Simulation summary

The (110) face of La<sub>5</sub>Ru<sub>2</sub>Sn (I4/mcm) (terminated by 2 La over La<sub>2</sub>Sn<sub>2</sub>) was studied in DFT-r2SCAN, where its electron work function equals 2.8 eV.
Within DFT-r2SCAN, the (10-11) face of ZrBe<sub>5</sub> (P6/mmm) (terminated by Be over Be and Be) is found to have an electron work function of 4.3 eV.
The (101) face of Zr<sub>2</sub>Zn (I4/mmm) (terminated by Zr over Zn) was studied in DFT-r2SCAN, where its electron work function equals 3.3 eV.
The (10-11) face of Bi<sub>3</sub>In<sub>3</sub>S<sub>8</sub> (R-3m) (terminated by Bi over In) was studied in r²SCAN+rVV10, where its electron work function equals 3.0 eV.
Within DFT-r2SCAN, the (001) surface of Li4Ce3Ge4 (Immm) (ending in half a plane of Ce over 2 Li) is found to have an electron work function of 2.8 eV.
The (10-10) face of Ca<sub>2</sub>RhAl<sub>3</sub> (P6<sub>3</sub>/mmc) (terminated by Ca<sub>2</sub>Al over 2 Al) was studied in DFT-r2SCAN, where its electron work function equals 2.9 eV.
Within DFT-r2SCAN, the (001) face of CaP<sub>4</sub> (P2<sub>1</sub>/c) (terminated by a half layer of P over Ca) is found to have an electron work function of 3.6 eV.
The (100) surface of Tb3Al2 (P42/mnm) (ending in half a plane of Tb over 2 Al) was studied in DFT-r2SCAN, where its electron work function equals 3.3 eV.
The (110) face of L12 Ni<sub>3</sub>Pd (Pm-3m) (terminated by a half layer of Ni over NiPd) was studied in DFT-r2SCAN, where its electron work function equals 4.5 eV.